DFT results

AuGaSe2 in I-42m was studied in GGA-PBEsol, where its hole effective mass (harmonic mean over directions) equals 0.500 mₑ, its Voigt–Reuss–Hill shear modulus equals 9.30 GPa, its E_VRH equals 25.26 GPa, its elastic stiffness constant C11 equals 54.17 GPa, its elastic stiffness constant C12 equals 47.66 GPa and its elastic stiffness constant C13 equals 11.03 GPa.

Within WC, RaTe3 in P-421m, tetragonal (remark: doubtful) is found to have a hole effective mass (harmonic mean over directions) of 0.558 mₑ.

CaBO3 in P1, triclinic was studied in GGA-PBEsol (remark: doubtful), where its hole effective mass (harmonic mean over directions) equals 2.769 mₑ.

LiBeZrAu in F-43m was studied in WC (remark: doubtful), where its hole effective mass (harmonic mean over directions) equals 0.403 mₑ.

Within LDA (VWN), LiIrS2 in P-3m1, trigonal is found to have a hole effective mass (harmonic mean over directions) of 0.749 mₑ.

Within r²SCAN, LiZn2ScO4 in I-42m, tetragonal is found to have a hole effective mass (harmonic mean over directions) of 2.676 mₑ.

Within OFR2, BiAuTe2 in R-3m, rhombohedral (remark: doubtful) is found to have a hole effective mass (harmonic mean over directions) of 0.600 mₑ.

Within TM, Hf2Sn2Se5S3 in Cm, monoclinic is found to have a hole effective mass (harmonic mean over directions) of 0.348 mₑ.

Na2AlF5 in P4/mmm, tetragonal was studied in WC (remark: doubtful), where its hole effective mass (harmonic mean over directions) equals 3.390 mₑ.

Within GGA-PBEsol, Ca2CdWO6 in R3, rhombohedral (remark: doubtful) is found to have a hole effective mass (harmonic mean over directions) of 3.250 mₑ.

Within r²SCAN, Ba2SrSb2 in P-3m1, trigonal is found to have a hole effective mass (harmonic mean over directions) of 0.331 mₑ.

Within LDA (VWN), CsLaIn2I6 in R3, rhombohedral is found to have a hole effective mass (harmonic mean over directions) of 0.679 mₑ.

Within LAK, Pb2HfTiO6 in R3, rhombohedral is found to have a hole effective mass (harmonic mean over directions) of 0.632 mₑ.

Within PBEsol+D3(BJ), CaBeAsH in P3m1, trigonal is found to have a hole effective mass (harmonic mean over directions) of 0.325 mₑ.

Ca4ZnSe5 in I-4m2, tetragonal was studied in r²SCAN, where its hole effective mass (harmonic mean over directions) equals 1.681 mₑ.

Within r²SCAN, BaSr3S4 in Cmmm, orthorhombic is found to have a hole effective mass (harmonic mean over directions) of 0.583 mₑ.

Within optB86b-vdW, La5AgS8 in F-43m is found to have a hole effective mass (harmonic mean over directions) of 2.146 mₑ.

Within r²SCAN, Hf2ZrTe3H6 in Cm is found to have a hole effective mass (harmonic mean over directions) of 0.270 mₑ, a Voigt–Reuss–Hill shear modulus of 61.71 GPa, an E_VRH of 151.6 GPa, a ν_VRH of 0.228 and a polycrystalline longitudinal sound velocity of 4.597 km/s.

Within GGA-PBEsol, LiHfPtAl in F-43m, cubic is found to have a hole effective mass (harmonic mean over directions) of 0.750 mₑ, a Voigt–Reuss–Hill shear modulus of 83.38 GPa, an E_VRH of 210.2 GPa, an elastic stiffness constant C11 of 216.7 GPa and an elastic stiffness constant C12 of 111.2 GPa.

Within MGGAC, Cu2SiTe3 in Cmc21 is found to have a hole effective mass (harmonic mean over directions) of 0.578 mₑ.

SnHfO3 in P21/m, monoclinic was studied in MS2, where its hole effective mass (harmonic mean over directions) equals 1.008 mₑ.

Sn3P4 in P-43m, cubic was studied in mTASK, where its hole effective mass (harmonic mean over directions) equals 0.397 mₑ.

Ga5AlN6 in Cmmm, orthorhombic was studied in GGA-PBEsol (remark: doubtful), where its hole effective mass (harmonic mean over directions) equals 0.641 mₑ.

Within TPSS, ScIn5N6 in P3m1, trigonal (remark: doubtful: the gap is so narrow that the bands may be inverted) is found to have a hole effective mass (harmonic mean over directions) of 0.164 mₑ.